DFT results

Crystal, Symmetry, Method, Result
Tl4PbPu3O12, Im-3m, r2SCAN, formation energy -1.99 eV/atom
SrCrF5, P21/c, r2SCAN+U, nearest neighbours (Cr–F) 1.86 Å; nearest neighbours (Sr–F) 2.37 Å
gamma''-NbNi3, -, r2SCAN, wavelength (dip in reflectance) 400 nm; reflectance (dip in reflectance) 59 %
Tl2NiI6, C2/m, r2SCAN, mean spins within spheres (Ni) 0.41 μB